DFT results

| Compound | Symmetry | Functional | Remark | Result |
|---|---|---|---|---|
| 2H-ScCuO2 | No. 194 | r2SCAN meta-GGA | - | mh* along the heaviest direction 11.01 m_e; vertical energy spacing from the valence band edge to the next band below 0.00 eV; minimum energy separation to the next conduction band for states near the CBM 0.38 eV; minimum splitting between the top two valence bands near the VBM 0.00 eV; average effective mass of the heavier carrier 3.23 m_e; electron–hole mass asymmetry (larger mean mass divided by smaller) 2.78 |
| hexagonal CrN | No. 194 | r2SCAN meta-GGA | - | mh* along the heaviest direction 2.87 m_e; vertical energy spacing from the valence band edge to the next band below 0.04 eV; minimum energy separation to the next conduction band for states near the CBM 0.00 eV; minimum splitting between the top two valence bands near the VBM 0.00 eV |
| orthorhombic PbSnC2N4 | No. 26 | r²SCAN+rVV10 | or more | mh* along the heaviest direction 50 m_e |
| orthorhombic ordered SnSe0.5S0.5 | No. 31 | r2SCAN meta-GGA | - | mh* along the heaviest direction 33.17 m_e; vertical energy spacing from the valence band edge to the next band below 0.34 eV; minimum energy separation to the next conduction band for states near the CBM 0.62 eV; minimum splitting between the top two valence bands near the VBM 0.05 eV; mean in-plane me* (r²SCAN) 0.17 m_e |
| monoclinic Cs2GeSe4 | No. 12 | r²SCAN+rVV10 | - | mh* along the heaviest direction 15.24 m_e; vertical energy spacing from the valence band edge to the next band below 0.50 eV; minimum energy separation to the next conduction band for states near the CBM 0.10 eV; minimum splitting between the top two valence bands near the VBM 0.23 eV |
| rutile GeO2 | - | r2SCAN meta-GGA | - | mh* along the heaviest direction 1.885 m_e; vertical energy spacing from the valence band edge to the next band below 0.82 eV |
| rhombohedral InBiCs2Br6 | No. 148 | r²SCAN+rVV10 | - | mh* along the heaviest direction 0.15 m_e; vertical energy spacing from the valence band edge to the next band below 2.67 eV; minimum energy separation to the next conduction band for states near the CBM 0.00 eV; minimum splitting between the top two valence bands near the VBM 2.57 eV; average effective mass of the heavier carrier 0.40 m_e |
| trigonal FeLaN2 | No. 152 | r2SCAN meta-GGA | - | mh* along the heaviest direction 4.78 m_e; vertical energy spacing from the valence band edge to the next band below 0.04 eV; minimum energy separation to the next conduction band for states near the CBM 0.00 eV; minimum splitting between the top two valence bands near the VBM 0.00 eV; magnitude of the exchange splitting of the conduction band edge 0.00 eV; energy separation between the VBM and the opposite-spin valence band edge 0.00 eV |
| hexagonal BiTlS2 | No. 194 | r²SCAN+rVV10 | - | mh* along the heaviest direction 0.33 m_e; vertical energy spacing from the valence band edge to the next band below 0.82 eV; minimum energy separation to the next conduction band for states near the CBM 1.07 eV; minimum splitting between the top two valence bands near the VBM 0.62 eV; highest conduction- or valence-band effective mass m* in any direction 0.33 m_e |
| 3R-In2ZnS4 | - | r²SCAN+rVV10 | or more | mh* along the heaviest direction 50 m_e |
| cubic Pb2K2O3 | No. 199 | r2SCAN meta-GGA | - | mh* along the heaviest direction 0.34 m_e; vertical energy spacing from the valence band edge to the next band below 1.57 eV; minimum energy separation to the next conduction band for states near the CBM 0.00 eV; minimum splitting between the top two valence bands near the VBM 1.42 eV; magnitude of the exchange splitting of the conduction band edge 0.00 eV; energy separation between the VBM and the opposite-spin valence band edge 0.00 eV |
| Ca3PCl3 perovskite | - | r²SCAN+rVV10 | - | mh* along the heaviest direction 0.61 m_e; vertical energy spacing from the valence band edge to the next band below 0.00 eV; minimum energy separation to the next conduction band for states near the CBM 0.00 eV; minimum splitting between the top two valence bands near the VBM 0.00 eV; limited electron density-of-states effective mass 1.31 m_e |
| monoclinic InCaCl4 | No. 12 | r²SCAN+rVV10 | - | mh* along the heaviest direction 6.03 m_e; vertical energy spacing from the valence band edge to the next band below 2.38 eV; minimum energy separation to the next conduction band for states near the CBM 2.11 eV; minimum splitting between the top two valence bands near the VBM 2.21 eV; mean in-plane effective mass of holes mh* 1.71 m_e |
| CsCl-type CsH | - | r2SCAN meta-GGA | - | mh* along the heaviest direction 0.58 m_e; hole density-of-states effective mass 0.55 m_e; vertical energy spacing from the valence band edge to the next band below 3.00 eV; minimum splitting between the top two valence bands near the VBM 3.00 eV; electron–hole mass asymmetry (larger mean mass divided by smaller) 1.05; average effective mass of the heavier carrier 0.58 m_e |
| orthorhombic ZnYCsTe3 | No. 63 | r²SCAN+rVV10 | - | mh* along the heaviest direction 2.41 m_e; vertical energy spacing from the valence band edge to the next band below 0.19 eV; minimum energy separation to the next conduction band for states near the CBM 0.21 eV; minimum splitting between the top two valence bands near the VBM 0.13 eV |
| rhombohedral Sn2SeI2 | No. 166 | r2SCAN meta-GGA | - | mh* along the heaviest direction 0.43 m_e; vertical energy spacing from the valence band edge to the next band below 1.87 eV; minimum energy separation to the next conduction band for states near the CBM 0.71 eV; minimum splitting between the top two valence bands near the VBM 1.62 eV; r2SCAN hole effective mass averaged in the layer plane 0.22 m_e |
| tetragonal MnBaSbF | No. 129 | r2SCAN meta-GGA | or more | mh* along the heaviest direction 50 m_e |
| RbTlBi2S4 | P2/m | r2SCAN meta-GGA | - | mh* along the heaviest direction 0.40 m_e; vertical energy spacing from the valence band edge to the next band below 1.34 eV; minimum energy separation to the next conduction band for states near the CBM 0.54 eV; minimum splitting between the top two valence bands near the VBM 1.05 eV; magnitude of the exchange splitting of the conduction band edge 0.00 eV; energy separation between the VBM and the opposite-spin valence band edge 0.00 eV |
| monoclinic CuSe2Cl | No. 14 | r²SCAN+rVV10 | - | mh* along the heaviest direction 14.85 m_e; vertical energy spacing from the valence band edge to the next band below 0.07 eV; minimum energy separation to the next conduction band for states near the CBM 0.23 eV; minimum splitting between the top two valence bands near the VBM 0.00 eV; electron effective mass along the lightest in-plane direction 0.65 m_e; in-plane electron mass anisotropy m*_max/m*_min 2.6 |
| orthorhombic Sn4AgRb3 | No. 59 | r²SCAN+rVV10 | or more | mh* along the heaviest direction 50 m_e |
| orthorhombic Li2SiO3 | No. 36 | r2SCAN meta-GGA | - | mh* along the heaviest direction 3.70 m_e; vertical energy spacing from the valence band edge to the next band below 0.00 eV; minimum energy separation to the next conduction band for states near the CBM 3.42 eV; minimum splitting between the top two valence bands near the VBM 0.00 eV |
| LuOI | P4/nmm | r²SCAN+rVV10 | - | mh* along the heaviest direction 4.63 m_e; vertical energy spacing from the valence band edge to the next band below 0.22 eV; minimum energy separation to the next conduction band for states near the CBM 0.00 eV; minimum splitting between the top two valence bands near the VBM 0.00 eV; magnitude of the exchange splitting of the conduction band edge 0.00 eV; energy separation between the VBM and the opposite-spin valence band edge 0.00 eV |
| tetragonal AgTlSe | No. 129 | r²SCAN+rVV10 | - | mh* along the heaviest direction 2.54 m_e; vertical energy spacing from the valence band edge to the next band below 1.09 eV; minimum energy separation to the next conduction band for states near the CBM 1.89 eV; minimum splitting between the top two valence bands near the VBM 0.48 eV; average effective mass of the heavier carrier 0.56 m_e; contrast between the preferred directions of electrons and holes 3.1 |
| orthorhombic Si2CN4 | No. 41 | r2SCAN meta-GGA | - | mh* along the heaviest direction 6.54 m_e; vertical energy spacing from the valence band edge to the next band below 0.31 eV; smallest direct gap between the first and second conduction bands near the band edge 0.19 eV; minimum splitting between the top two valence bands near the VBM 0.00 eV |